{"compound": "second intermediate in the aqueous cleavage of the Si-O bond of Si(OH)F2-OSi(OH)3 (a cluster model of SiO2) by HF with HCl", "system": "3 further explicit waters, etchant at 1 mol/L, its parts already together, associative path; at this point: adduct", "method": "ωB97M-V/SMD//B3LYP-D4", "Si-O Wiberg bond order (bond to the leaving group)": 0.42, "partial charge on the central Si from IAO population analysis [e]": 2.04, "IAO-derived partial atomic charge on the O being displaced [e]": -0.88}
{"compound": "gaseous Cr(C6H6)(CO)2⁺", "system": "quartet, cation of: (benzene)dicarbonylchromium", "method": "PBE0-D3(BJ)//ωB97X-D3(BJ)", "ΔE_elec(sextet − quartet) [eV]": 0.37}
{"compound": "wurtzite GaN", "system": "Mn–F defect pair (Mn_Ga–F_i), charge 0, spin 3/2, about Cs symmetry, nucleus: Ga with 4 N at 1.95 to 2.05 Å and 1 F at 2.04 Å, 3.15 Å from the atom with the most spin, mean of 2 alike", "method": "r2SCAN on HSE06 geometries", "e²qQ/h for ⁶⁹Ga [MHz]": 12.6, "local spin population from Voronoi analysis [electrons]": 0.008}
{"compound": "a single W adatom at a B step (with a triangular microfacet) of Mg(0001)", "method": "DFT (PBEsol)", "remark": "the adatom is metastable, as it's lower once it enters or rearranges the surface; functionals disagree on its spin", "total-energy difference, adatom at the base of the step minus adatom on the terrace [eV]": -1.278}
{"compound": "amorphous gallium zinc oxide with an atomic Ga:Zn ratio of 5:1", "system": "O atom (bonded to 3 Ga at 1.86 to 2.09 Å), melt-quench model no. 8, without defects", "method": "r2SCAN with semicore states", "remark": "such values missed their lab check; a learned potential made the glass", "¹⁷O C_Q [MHz]": 4.80}
{"compound": "monoclinic ZrO2", "space_group": "P2_1/c, No. 14", "system": "Cl–Y defect pair (ClO–YZr), charge +1, spin 1/2, on the O site with 3 Zr at a mean 2.09 Å, about C1 symmetry, nucleus: O with 4 Zr at 2.17 to 2.28 Å, 2.82 Å from the atom with the most spin", "method": "r2SCAN on HSE06 geometries", "remark": "this charge is never the stable one", "¹⁷O C_Q [MHz]": -0.95, "local spin population from Voronoi analysis [electrons]": 0.027}
{"compound": "perfect bulk crystal of RhAl with the CsCl-type structure", "system": "mode I loading normal to (111) at 0 K, fixed cross-section, no shear, slip suppressed by the minimum cell size, tension positive", "method": "DFT (r2SCAN)", "normal stress σ at a strain of 0% [GPa]": 0.0, "normal stress σ at a strain of 3% [GPa]": 9.9, "normal stress σ at a strain of 6% [GPa]": 17.1, "normal stress σ at a strain of 9% [GPa]": 22.2, "normal stress σ at a strain of 12% [GPa]": 25.7, "normal stress σ at a strain of 15% [GPa]": 28.1}
{"compound": "H-covered Ge(111)", "system": "reaction CH3(g) + H* → CH4(g) (abstraction by a radical) at a surface Ge atom, 1.25 nm² simulation cell", "method": "r2SCAN+rVV10", "remark": "not checked against measurements; its electronic state is in doubt", "product-complex energy relative to the separated reactants (products adsorbed, not yet desorbed) [eV]": -1.60, "energy required to desorb the gaseous product [eV]": 0.09}
{"compound": "InSb (F-43m) with Si on 1.56% of the In sites (2.3×10²⁰ cm⁻³)", "system": "periodic array of neutral dopants, at the undoped r2SCAN+rVV10 lattice, no spin-orbit coupling", "method": "TASK on r2SCAN geometries", "remark": "the same calculation in HSE06 missed its lab check", "calculated doping-induced change in the separation of the host-like conduction and valence band edges [eV]": -0.071}
{"compound": "zincblende ZnSe", "space_group": "F-43m, No. 216", "system": "As dopant on a Se site (AsSe), charge state -1, free-carrier scattering neglected, defect concentration 1 × 10²⁰ cm⁻³", "method": "HSE06 (partly with r2SCAN force constants) + T-matrix and Boltzmann transport", "remark": "the same calculation in r2SCAN missed its lab check on dopants that give free carriers; the defect's scattering is probably a little low; the change in the bonds probably reaches beyond the atoms calculated", "mean phonon-defect scattering rate at 0.5 THz (force-constant perturbation only) [ns⁻¹]": 0.0015, "mean phonon-defect scattering rate at 1 THz (force-constant perturbation only) [ns⁻¹]": 0.063, "mean phonon-defect scattering rate at 1.5 THz (force-constant perturbation only) [ns⁻¹]": 1.5, "mean phonon-defect scattering rate at 2 THz (force-constant perturbation only) [ns⁻¹]": 16, "mean phonon-defect scattering rate at 3 THz (force-constant perturbation only) [ns⁻¹]": 16}
{"compound": "reaction Cr(CO)5(PH3)(g) → Cr(CO)5(g) + PH3(g)", "method": "ωB97M-V//ωB97X-D3(BJ)", "remark": "not checked against measurements", "bond dissociation energy (BDE) at 0 K [eV]": 1.39}
{"compound": "diamond cubic Si", "system": "C–N defect pair (C_i–N_i), spin-polarized, total moment 1 μB at charge state 0 and 0 μB at charge state -1", "method": "HISS", "remark": "such values missed their lab check", "vertical optical emission energy, conduction band to defect, charge 0 before capture [eV]": 0.19, "vertical optical ionization energy, electron to the conduction band, initial charge state -1 [eV]": 0.43, "vertical transition energy for radiative hole capture, initial charge state -1 [eV]": 0.99, "vertical photoionization energy for hole emission from charge state 0 [eV]": 1.24}
{"compound": "amorphous indium zinc oxide with an atomic In:Zn ratio of 1:1", "system": "Zn atom (neighbours O at 1.88, 1.90 and 2.03 Å; H at 1.65 Å; nearest metal Zn at 2.90 Å; 1.65 Å from the defect) at an O vacancy holding one H (charge +1; as H on metal; the missing O was bonded to 1 In and 2 Zn; nearest metals Zn at 1.8 Å, In at 2.1 Å, Zn at 2.4 Å, Zn at 3.4 Å and Zn at 3.5 Å)", "method": "DFT (r2SCAN)", "remark": "such values missed their lab check; a learned potential made the glass; the structure isn't a minimum in HSE06", "⁶⁷Zn quadrupole coupling constant (C_Q) [MHz]": -20.9, "quadrupolar asymmetry": 0.78}
{"compound": "reaction 2/3 Rh(s) + Rh(hfac)(CO)2(g) → 5/3 RhF3(s) + 5 C(s) + 2 CO2(g) + HF(g)", "system": "hfac: hexafluoroacetylacetonate", "method": "rev-vdW-DF2", "remark": "this method missed its lab check, putting depositions too far uphill", "reaction energy without zero-point or thermal corrections [eV]": -2.34, "Gibbs free energy change at 200 °C for gaseous reactants and products each at 1 bar [eV]": -3.23, "Gibbs free energy change at 300 °C for gaseous reactants and products each at 1 bar [eV]": -3.40, "Gibbs free energy change at 400 °C for gaseous reactants and products each at 1 bar [eV]": -3.56}
{"compound": "hydroxylated monoclinic HfO2(-111), with 2.3 terminal OH and 2.3 bridging OH per nm²", "system": "reaction O-H* + Mn(EtCp)2 → O-Mn(EtCp)* + EtCpH (first ligand exchange), 1.31 nm² cell", "method": "r2SCAN+rVV10", "remark": "not checked against measurements; the gas's spin state is unsure", "energy change on going from the separated reactants to the separated products [eV]": -1.11, "reaction energy ΔE, separated reactants → separated products, at the most favorable site found [eV]": -1.25, "product-complex energy relative to the separated reactants (products adsorbed, not yet desorbed) [eV]": -1.64}
{"compound": "adsorbed Sb monomer at a type-B step (triangular microfacet) on Cu(111)", "method": "r2SCAN+rVV10", "remark": "this method missed its lab check on barriers", "energy barrier for adatom hops across the upper terrace [eV]": 0.032, "hop barrier for an adatom attached at the step's foot, moving along the step [eV]": 0.385, "step-edge crossing barrier for a downward hop, referenced to the adatom at the upper edge [eV]": 0.704, "step-edge (Ehrlich–Schwoebel) barrier for interlayer hopping, descent saddle minus terrace saddle [eV]": 0.614, "activation energy for step descent via the exchange mechanism, starting at the upper edge [eV]": 0.021, "Ehrlich–Schwoebel barrier for exchange (step-descent saddle energy minus terrace saddle energy) [eV]": -0.069}
{"compound": "*CH3N(CH3)CH2CH2 → *N(CH3)2 + *C2H4 on the Al-terminated (10-11) facet of Ni2Al3", "method": "r2SCAN+rVV10//rev-vdW-DF2", "remark": "the same calculation in rev-vdW-DF2 missed its lab check", "activation barrier relative to the adsorbed reactant [eV]": 1.35}
{"compound": "elementary step CH3CH2I* → C2H5* + I* on I-covered Mo(110) with 5.3 preadsorbed I atoms per nm²", "system": "periodic surface cell of 1.12 square nanometres", "method": "RPBE//rev-vdW-DF2", "remark": "not checked against measurements; the layer rearranges into a higher form than its reference, and a lower one may exist", "reaction energy at infinite separation of the adsorbed species [eV]": -0.28}
{"compound": "B4 ZnO", "system": "Al–Li defect pair (AlZn–LiZn), charge 0, Cs symmetry, local vibrational mode: the 9th highest of 10, in a phonon gap", "method": "DFT (r2SCAN)", "angle between the c axis and the displacement of the defect Al atom [degrees]": 88}
{"compound": "BeO", "space_group": "P63mc", "system": "(0001) surface, wurtzite structure, 21.9 Å slab, with a stepped cut in a cell of 5.39 × 5.39 Å at 60°, on one of the slab's two faces, for the Be atom 0.43 Å below the outermost atom", "method": "DFT (r2SCAN)", "remark": "may depend on the slab's thickness", "Bader charge [e]": 1.74, "nearest Be–O separation [Å]": 1.533}
{"compound": "zircon-type HfSiO4", "system": "La dopant on a Hf site (LaHf), charge +1, spin 1, about C1 symmetry, nucleus: O with 1 Si at 1.66 Å and 2 Hf at 2.19 to 2.29 Å, 2.25 Å from the atom with the most spin", "method": "PBEsol on HSE06 geometries", "remark": "the defect's images may have set the spin's place; the sign means little, as η is near 1", "¹⁷O C_Q [MHz]": 3.47}
{"compound": "amorphous multicomponent oxide with In, Ga and Zn cations in a mole ratio of 1:1:2", "system": "H atom (of a hydroxyl; nearest O at 0.988 and 1.76 Å; its O has Zn at 2.08 Å (which has 4 O), Zn at 2.11 Å (4 O), In at 2.13 Å (5 O)) at interstitial H (charge +1; as a hydroxyl; nearest metals Zn at 2.4 Å, Zn at 2.6 Å, Ga at 2.6 Å, In at 2.8 Å and Ga at 2.8 Å)", "method": "HSE06 on r2SCAN geometries", "remark": "such values missed their lab check, which had only other elements; a learned potential made the glass", "²H quadrupole coupling C_Q (eQV_zz/h) [MHz]": 0.224, "quadrupolar asymmetry": 0.04}
{"compound": "rutile GeO2", "space_group": "P4_2/mnm, No. 136", "system": "As–Ga defect pair (AsGe–GaGe), charge 0, atom: As with 6 O at 1.80 to 1.87 Å, part of the defect", "method": "DFT (r2SCAN)", "ground-state q_Bader(As) [e]": 2.80}
{"compound": "reaction Rh(Me-amd)(CO)2* + O* → Rh(CH3NC(CH3)NCH2)(CO)2* + OH* on Rh(111) precovered with 10.2 O per nm²", "system": "1.57 nm² cell, Me-amd: N,N'-dimethylacetamidinate", "method": "rev-vdW-DF2", "remark": "this method missed its lab check on clean surfaces' barriers; the barrier may be too high, as the path starts above the reactants' lowest state; the clean surface's cell may differ in width; it binds differently on the clean surface", "change in apparent activation energy relative to the clean surface, both measured from the gas phase [eV]": 2.72}
{"compound": "the reactant complex of the gas-phase protolysis InCl3 + CH3C(O)OH → In(CH3C(O)O)Cl2 + HCl", "system": "singlet", "method": "ωB97X-D3(BJ)", "d(H–Cl) for the bond formed by the reaction [Å]": 2.08, "H-Cl MBO (bond formed on reaction)": 0.16}
{"compound": "reaction Al(N(CH3)2)Cl* → AlCl* + N(CH3)2* on Al/Cu-terminated θ-CuAl2(101)", "method": "rev-vdW-DF2", "remark": "this method missed its lab check", "activation barrier relative to the adsorbed reactant [eV]": 0.71}
{"compound": "ZrSi2", "space_group": "Cmcm", "system": "interstitial C next to a vacancy of Zr", "method": "PBEsol + defect scattering theory", "remark": "not checked against measurements", "isotropic average of the dilute-limit defect resistivity per at.% [μΩ cm per at.%]": 76.3}
{"compound": "heavily doped BAs (F-43m) with 1.56% substitution of B by Ge ([Ge] = 5.7×10²⁰ cm⁻³)", "system": "non-SOC calculation, ordered array of neutral impurities, host at its undoped r2SCAN lattice constants", "method": "HSE06 on r2SCAN geometries", "remark": "this method missed its lab check", "calculated doping-induced change in the separation of the host-like conduction and valence band edges [eV]": -0.063}
{"compound": "rearranged form of amorphous Si3N4 with NH2 and NH", "system": "one impact of a neutral 5 eV O atom, incident along the normal, on a line that passes 1.12 Å from N 4.2 Å below the top and 0.41 Å from Si 5.2 Å below the top, slab at 0 K, at the moment of the greatest force on the projectile", "method": "r2SCAN molecular dynamics", "remark": "the total energy wasn't well conserved; one trajectory, not a mean; a learned potential made the glass", "E_kin,proj [eV]": 2.53}
{"compound": "gaseous AgCl(PMe3)", "system": "name: chloro(trimethylphosphine)silver", "method": "G0W0@ωB97X-D3(BJ)//ωB97X-D3(BJ)", "remark": "not checked against measurements", "IE of occupied level 13, numbered from the top with degenerate levels merged [eV]": 22.1, "IE of occupied level 14, numbered from the top with degenerate levels merged [eV]": 23.6, "IE of occupied level 15, numbered from the top with degenerate levels merged [eV]": 25.5}
{"compound": "δ-phase ZnCl2(100)", "system": "ligand transfer Cl* + Hacac → acac* + HCl, which hands acac to a top Zn atom (originally bonded to 4 Cl), in-plane supercell area: 1.82 nm2", "method": "HSE06-D3(BJ)//r2SCAN+rVV10", "remark": "not checked against measurements", "E_ads of the reactant prior to reaction (more negative = stronger binding) [eV]": -0.71, "final-state energy before desorption, relative to the separated reactants [eV]": 0.59, "ΔE_r between separated reactants and separated products, surface in its lowest-lying structure found [eV]": 0.45}
{"compound": "zincblende GaAs", "space_group": "F-43m, No. 216", "system": "Ag dopant on a Ga site (AgGa), spin-polarized, total moment 2 μB at charge state 0 and 1 μB at charge state -1", "method": "hybrid DFT (HSE06)", "ΔQ in the one-dimensional configuration coordinate diagram (0/-1) [amu^½ Å]": 2.05, "maximum displacement of any atom between the q = 0 and q = -1 geometries [Å]": 0.07}